{"compound": "Ba3In2Ge4", "space_group": "C2/m", "system": "antimony at the germanium position (Sb_{Ge}) (next to 3 In), substitution level 1/12", "method": "optB88-vdW", "density of states within about 0.4 eV of the Fermi level [states/eV per atom]": 0.301}